Computed values

chlorine adatom on a clean ruthenium (0001) surface, coverage of 0.99 nm⁻²; rev-vdW-DF2; closest bonding distance of adsorbate Cl to surface Ru: 2.47 Å
SiCl4 on the bare RuAl(110) surface, molecularly adsorbed at 1.00 per nm²; r2SCAN+rVV10 (remark: at best metastable, as a reacted form is lower in r2SCAN+rVV10); closest bonding distance of adsorbate Cl to surface Ru: 2.61 Å; largest-magnitude change in Si-Cl bond length on adsorption (signed): 0.026 Å
MoOCl4 on the bare RuO2(110) surface, molecularly adsorbed at 0.85 per nm²; r2SCAN+rVV10 (remark: the slab's magnetism is unchecked; the slab's magnetism is probably much exaggerated; at best metastable, as a reacted form is lower in r2SCAN+rVV10); closest bonding distance of adsorbate Cl to surface Ru: 2.40 Å; closest bonding distance of adsorbate O to surface Ru: 2.03 Å; largest-magnitude change in Mo-Cl bond length on adsorption (signed): 0.273 Å; largest-magnitude change in Mo-O bond length on adsorption (signed): 0.061 Å